Computed values

crystal, space group, case, method, remark, result
tetragonal Mg-Zr-Ag compound MgZrAg, P4/nmm, "(100) slab, film thickness 11.5 Å", r2SCAN meta-GGA, -, density of states N(E) averaged over approximately EF ± 0.2 eV 0.598 states/eV per atom
InGeS₃, -, nanosheet, TM, -, ionisation energy 6.36 eV
Pd12AlCd3, Im-3m, -, mBEEF, -, density of states N(E) averaged over approximately EF ± 0.4 eV 0.820 states/eV per atom; formation energy referenced to the Pm3̄m phases of Pd₃Cd and Pd₃Al 7.716 meV atom⁻¹
Y2SnN, P63/mmc, "(10-10) surface, 15.1 Å film", r2SCAN meta-GGA, -, work function 3.35 eV
orthorhombic lanthanum aluminum silicide La₂AlSi, Pmc2₁, -, r2SCAN+rVV10+SOC, -, volume per atom 27.3 Å³/atom
rhombohedral magnesium chromium cobalt sulfide Mg₂CrCo₃S₈, R3̄m, "Sn-on-Co substitution (SnCo), 1 out of 6", DFT-LDA, not the ground state, total spin moment ms of the cell 5.001 μB; maximum atom-resolved spin moment 2.726 μB
MgIn2Se4, I-42m, "(101) surface, 5.2 Å film", HSE06 hybrid DFT, -, calculated smallest direct gap 2.532 eV
tetragonal La-Y-Cu compound La₄YCu₅, P4/mmm, -, DFT (PBEsol), -, bulk modulus B 63 GPa
monoclinic Te₂SeSO₈, Cm, -, SevenNet-0 (machine-learned potential), -, maximum phonon frequency at Γ (simulation cell) 841.7 cm^-1
orthorhombic vanadium aluminum fluoride VAlF₅, Immm, "(001) slab, film thickness 7.6 Å", HSEsol, -, ionisation energy 8.04 eV
rhombohedral Ta₄C₂N, R3̄m, "(112̄0) slab, film thickness 6.2 Å", DFT-LDA, -, calculated VBM–CBM gap 0.00 eV
tetragonal Zr-Pd compound ZrPd₃, I4/mmm, "(100) slab, film thickness 5.9 Å", r2SCAN meta-GGA, -, work function 4.25 eV